| compound | symmetry | functional | result | lab value |
|---|---|---|---|---|
| KVSi2O6 | C2/c, #15 | r²SCAN+U | ρ_calc 3.52 g/cc; formation energy ΔEcp relative to the most competing phases 11 meV/atom | - |
| CeNi4Hg | F-43m | DFT-PBE | ρ_calc 10.70 g/cc; formation energy ΔEcp relative to the most competing phases -20 meV/atom; atomization energy per atom 4.27 eV per atom; DOS at EF 0.43 per eV per atom | - |
| Ba2TaO3(BO3) | P21/m | DFT (r2SCAN) | ρ_calc 5.96 g/cc; atomization energy per atom 6.63 eV per atom | - |
| Co3H3Te2O12 | P1 | r²SCAN+rVV10 | ρ_calc 5.52 g/cc; formation energy ΔEcp relative to the most competing phases 55 meV/atom; atomization energy per atom 4.20 eV per atom | - |
| KEuGeS4 | P21 | DFT-PBE | ρ_calc 3.40 g/cc; formation energy ΔEcp relative to the most competing phases 29 meV/atom; atomization energy per atom 3.81 eV per atom; DOS at EF 0.78 per eV per atom | KEuGeS4 (monoclinic): density 3.671 g/cm³ (167 K, calculated from X-ray cell) |
| Ni3Bi2Se2 | R-3m, #166 | r²SCAN+rVV10 | ρ_calc 9.58 g/cc; formation energy ΔEcp relative to the most competing phases 76 meV/atom; atomization energy per atom 3.78 eV per atom; DOS at EF 0.42 per eV per atom | Ni3Bi2Se2 (Bi2Ni3S2 type (parkerite), C2/m): density 9.21 g/cm³ (single crystal, X-ray density, X-ray diffraction) |
| orthorhombic calcium metastannate | - | DFT-PBE | ρ_calc 5.36 g/cc; formation energy ΔEcp relative to the most competing phases 15 meV/atom; atomization energy per atom 5.11 eV per atom | density 5.572 g/cm³ (perovskite type, X-ray cell volume) |
| ErFe4P2 | P4_2/mnm, #136 | DFT (r2SCAN) | ρ_calc 7.86 g/cc; formation energy ΔEcp relative to the most competing phases 29 meV/atom; DOS at EF 0.52 per eV per atom | - |
| Gd4C2OSe | R-3m, #166 | DFT (r2SCAN) | ρ_calc 8.46 g/cc; formation energy ΔEcp relative to the most competing phases 36 meV/atom; atomization energy per atom 6.11 eV per atom; DOS at EF 0.07 per eV per atom | - |
| Ba2La2Cu2Tc2O11 | P4/mmm, #123 | r²SCAN+rVV10 | ρ_calc 7.05 g/cc; formation energy ΔEcp relative to the most competing phases 14 meV/atom; atomization energy per atom 5.92 eV per atom; DOS at EF 0.12 per eV per atom | - |
| Ca2CoGaO5 | C2, #5 | DFT (r2SCAN) | ρ_calc 4.51 g/cc; formation energy ΔEcp relative to the most competing phases 44 meV/atom; atomization energy per atom 5.27 eV per atom | - |
| Cr2SiO4 (chromous orthosilicate) | I-42m, #121 | r²SCAN+U | ρ_calc 3.93 g/cc; formation energy ΔEcp relative to the most competing phases 160 meV/atom | - |